{"compound": "gaseous LaH2(OH)", "system": "name: dihydrido(hydroxo)lanthanum", "method": "binary-encounter-Bethe (BEB) theory on G0W0 levels//ωB97X-D3(BJ)", "remark": "not checked against measurements", "70 eV total electron ionisation (EI) cross-section [Å²]": 9.72, "100 eV total electron ionisation (EI) cross-section [Å²]": 9.19, "200 eV total electron ionisation (EI) cross-section [Å²]": 7.06, "500 eV total electron ionisation (EI) cross-section [Å²]": 4.06, "1000 eV total electron ionisation (EI) cross-section [Å²]": 2.44}
{"compound": "gaseous Te(OH)(OtBu)", "system": "name: (tert-butoxo)(hydroxo)tellurium", "method": "binary-encounter-Bethe (BEB) theory on Hartree-Fock orbitals with an ωB97M-V threshold", "remark": "not checked against measurements", "70 eV total electron ionisation (EI) cross-section [Å²]": 17.9, "100 eV total electron ionisation (EI) cross-section [Å²]": 17.6, "200 eV total electron ionisation (EI) cross-section [Å²]": 14.0, "500 eV total electron ionisation (EI) cross-section [Å²]": 8.29, "1000 eV total electron ionisation (EI) cross-section [Å²]": 5.04}
{"compound": "gaseous IrH(PF3)4", "system": "name: hydridotetrakis(trifluorophosphine)iridium", "method": "binary-encounter-Bethe (BEB) theory on G0W0 levels//ωB97X-D3(BJ)", "remark": "not checked against measurements", "70 eV total electron ionisation (EI) cross-section [Å²]": 27.9, "100 eV total electron ionisation (EI) cross-section [Å²]": 29.3, "200 eV total electron ionisation (EI) cross-section [Å²]": 26.2, "500 eV total electron ionisation (EI) cross-section [Å²]": 17.0, "1000 eV total electron ionisation (EI) cross-section [Å²]": 10.7}
{"compound": "gaseous MoOF3", "system": "name: trifluorooxomolybdenum", "method": "binary-encounter-Bethe (BEB) theory on G0W0 levels//ωB97X-D3(BJ)", "remark": "not checked against measurements", "70 eV total electron ionisation (EI) cross-section [Å²]": 8.54, "100 eV total electron ionisation (EI) cross-section [Å²]": 9.10, "200 eV total electron ionisation (EI) cross-section [Å²]": 8.27, "500 eV total electron ionisation (EI) cross-section [Å²]": 5.43, "1000 eV total electron ionisation (EI) cross-section [Å²]": 3.45}
{"compound": "gaseous TeH(SH)", "system": "name: hydrido(sulfanyl)tellurium", "method": "binary-encounter-Bethe (BEB) theory on G0W0 levels//ωB97X-D3(BJ)", "remark": "not checked against measurements", "70 eV total electron ionisation (EI) cross-section [Å²]": 10.2, "100 eV total electron ionisation (EI) cross-section [Å²]": 9.32, "200 eV total electron ionisation (EI) cross-section [Å²]": 6.73, "500 eV total electron ionisation (EI) cross-section [Å²]": 3.67, "1000 eV total electron ionisation (EI) cross-section [Å²]": 2.16}
{"compound": "gaseous BH(NMe2)2", "system": "name: bis(dimethylamino)borane", "method": "binary-encounter-Bethe (BEB) theory on G0W0 levels//ωB97X-D3(BJ)", "remark": "not checked against measurements", "70 eV total electron ionisation (EI) cross-section [Å²]": 19.4, "100 eV total electron ionisation (EI) cross-section [Å²]": 18.8, "200 eV total electron ionisation (EI) cross-section [Å²]": 14.9, "500 eV total electron ionisation (EI) cross-section [Å²]": 8.70, "1000 eV total electron ionisation (EI) cross-section [Å²]": 5.26}
{"compound": "gaseous Pd(NH2)(hfac)", "system": "name: amido(hexafluoroacetylacetonato)palladium", "method": "binary-encounter-Bethe (BEB) theory on G0W0 levels//ωB97X-D3(BJ)", "remark": "not checked against measurements", "70 eV total electron ionisation (EI) cross-section [Å²]": 25.8, "100 eV total electron ionisation (EI) cross-section [Å²]": 26.8, "200 eV total electron ionisation (EI) cross-section [Å²]": 23.6, "500 eV total electron ionisation (EI) cross-section [Å²]": 15.1, "1000 eV total electron ionisation (EI) cross-section [Å²]": 9.52}
{"compound": "gaseous SeH(OEt)", "system": "name: ethoxohydridoselenium", "method": "binary-encounter-Bethe (BEB) theory on G0W0 levels//ωB97X-D3(BJ)", "remark": "not checked against measurements", "70 eV total electron ionisation (EI) cross-section [Å²]": 12.2, "100 eV total electron ionisation (EI) cross-section [Å²]": 11.8, "200 eV total electron ionisation (EI) cross-section [Å²]": 9.28, "500 eV total electron ionisation (EI) cross-section [Å²]": 5.41, "1000 eV total electron ionisation (EI) cross-section [Å²]": 3.27}
{"compound": "gaseous CBr2", "system": "name: dibromomethylene", "method": "binary-encounter-Bethe (BEB) theory on G0W0 levels//ωB97X-D3(BJ)", "remark": "not checked against measurements", "70 eV total electron ionisation (EI) cross-section [Å²]": 10.3, "100 eV total electron ionisation (EI) cross-section [Å²]": 9.71, "200 eV total electron ionisation (EI) cross-section [Å²]": 7.32, "500 eV total electron ionisation (EI) cross-section [Å²]": 4.12, "1000 eV total electron ionisation (EI) cross-section [Å²]": 2.45}
{"compound": "gaseous Se(vinyl)2", "system": "name: divinylselenium", "method": "binary-encounter-Bethe (BEB) theory on G0W0 levels//ωB97X-D3(BJ)", "remark": "not checked against measurements", "70 eV total electron ionisation (EI) cross-section [Å²]": 14.9, "100 eV total electron ionisation (EI) cross-section [Å²]": 14.2, "200 eV total electron ionisation (EI) cross-section [Å²]": 10.9, "500 eV total electron ionisation (EI) cross-section [Å²]": 6.21, "1000 eV total electron ionisation (EI) cross-section [Å²]": 3.72}